Simulation summary

Formula & System & Method & Remark & Reaction energy (negative = exothermic) [eV] \\
\hline
a regular Si-O bond near the interface of HfO2 on Si(001) & 0.4 Å into the Si from interface 1, the upper (001) face of Si against HfO2, total charge 0, reaction: among the atoms of Si-O + HF, a step that breaks Si-O, Hf-O, O-Hf, O-H, Hf-F, Hf-O, O-Hf, Hf-O and Hf-F and forms Si-F, O-H, O-Hf, O-Hf, Hf-O, Hf-O and O-Hf & RPBE & one path at one site in one model; may include a change elsewhere in the stack; not checked against measurements & 1.94 \\
near-interface V_O, SiO2 on Si-strained Si0.75Ge0.25(001) & 5.7 Å into the amorphous SiO2 from interface 1, total charge 0, reaction: Si-Si + HCl → Si-Cl + H-Si & r²SCAN+rVV10 & one path at one site in one model; an end point may not be fully relaxed; may include a change elsewhere in the stack; the reactants have a lower arrangement; not checked against measurements & -1.31 \\
near-interfacial V_O in an amorphous Al2O3/SiO2 bilayer, both layers amorphous & 6.1 Å into the amorphous SiO2 from interface 1, total charge 0, reaction: among the atoms of Si-Si + HF, a step that breaks F-H and forms Si-H and Si-F & RPBE & one path at one site in one model; may include a change elsewhere in the stack; the reactants have a lower arrangement; not checked against measurements & -3.89 \\
regular Hf-O bond in the near-interface region of HfO2 on the (001) surface of Ge & 1.8 Å into the amorphous HfO2 from interface 1, the upper (001) face of Ge against HfO2, total charge 0, reaction: Hf-O + H2 → Hf-H + H-O & r²SCAN+rVV10 & one path at one site in one model; an end point may not be fully relaxed; not checked against measurements & 1.02 \\
vacant O site near the amorphous Al2O3/monolayer MoS2 interface & 6.2 Å into the amorphous Al2O3 from interface 1, total charge 0, reaction: the O vacancy + H2 → 2 H on its cations & HSE06+D3(BJ) & one path at one site in one model; may include a change elsewhere in the stack; not checked against measurements & -2.76 \\
Ga DB backed by three N atoms near the Al0.25Ga0.75N(0001)/Al2O3 interface & 0.9 Å into the Al0.25Ga0.75N from interface 1, the Ga face, (0001), of Al0.25Ga0.75N against Al2O3, total charge 0, reaction: among the atoms of Ga-F + H2O, a step that breaks Ga-F, O-Al, Al-F and O-H and forms O-H, Al-O and Al-F & r²SCAN & one path at one site in one model; the reactants have a lower arrangement; not checked against measurements & -0.17 \\
near-interfacial V_O in model 2 of an amorphous HfO2/SiO2 bilayer, both layers amorphous & 5.4 Å into the amorphous HfO2 from interface 1, total charge 0, reaction: among the atoms of the O vacancy + H2, a step that breaks Hf-H, Hf-H, Hf-H and Hf-O and forms Hf-H, Hf-H, Hf-O, Hf-H and Hf-O & r²SCAN+rVV10 & one path at one site in one model; not checked against measurements & -0.03 \\
Si₂Ge≡Si• defect at the SiO2/Si0.5Ge0.5(001) interface, Si0.5Ge0.5 pseudomorphic to Si & 0.8 Å into the Si0.5Ge0.5 from interface 2, total charge 0, reaction: Si• + HCl → Si-Cl + H & r²SCAN+rVV10 & one path at one site in one model; the released atom ends up bonded, not free; not checked against measurements & -0.98 \\